DFT results

According to r2SCAN+rVV10, CdHgPCl [C2/m] (remark: without LO-TO splitting) has a highest-frequency Γ mode without LO–TO splitting of 363 cm⁻¹.

At the r2SCAN+rVV10 level, TaO4Cl [Cc] (remark: without LO-TO splitting) shows a highest-frequency Γ mode without LO–TO splitting of 951 cm⁻¹.

According to r²SCAN, ordered SrHf0.5Ti0.5O3 [P2_1/c] (remark: without LO-TO splitting) has a highest-frequency Γ mode without LO–TO splitting of 827 cm⁻¹.

At the r2SCAN+rVV10 level, the cesium yttrium fluoride Cs3YF6 [I4/mmm] (remark: without LO-TO splitting) shows a highest-frequency Γ mode without LO–TO splitting of 504 cm⁻¹.